Ni(MeCp)2 adsorbed on bare Cu(111) (coverage 1.14 per nm², intact) was studied in r²SCAN+rVV10, where its adsorption-induced deformation energy of the surface equals 0.03 eV, its energy cost of distorting the adsorbate from its free geometry to its adsorbed geometry equals 0.07 eV, its interaction energy of the deformed adsorbate and surface equals -1.19 eV and its Ec^nl contribution to E_ads equals -0.67 eV.